Simulation summary

With r2SCAN + T-matrix and Boltzmann transport, we obtain for substitutional Fe on the Hf site (FeHf) in monoclinic HfO₂ (charge -2, 4 unpaired electrons, no free-carrier scattering, 1e20 defects/cm³) (remark: this method missed its lab check on dopants that give free carriers; the defect's scattering is probably a little low; leaves out scattering by the defect's spin or reorientation; the host's anharmonic force constants fit less well than usual) an avg. phonon-defect scattering rate (ΔIFC only, f = 1.5 THz) of 5.3 ns⁻¹, an avg. phonon-defect scattering rate (ΔIFC only, f = 2 THz) of 51 ns⁻¹, an avg. phonon-defect scattering rate (ΔIFC only, f = 3 THz) of 83 ns⁻¹, an avg. phonon-defect scattering rate (ΔIFC only, f = 4 THz) of 65 ns⁻¹, an avg. phonon-defect scattering rate (ΔIFC only, f = 6 THz) of 83 ns⁻¹ and an avg. phonon-defect scattering rate (ΔIFC only, f = 8 THz) of 86 ns⁻¹.
With r2SCAN with HSE06 band edges, we obtain for substitutional Re on the Ti site (ReTi) in rutile (TiO₂) a ZPL (h⁺ capture at q = +2) of 1.92 eV, a Franck–Condon shift for hole capture at charge +2 of 0.84 eV, a mean energy of the phonons coupled to hole capture by a centre of charge +2 of 76 meV, a lower-bound Huang-Rhys factor for capture of a hole by the defect with charge +2 of 11.1, a classical barrier height Eb for nonradiative h⁺ capture at q = +2 of 0.34 eV and a full width at half maximum of the emission band at 300 K for hole capture at charge +2 of 0.63 eV.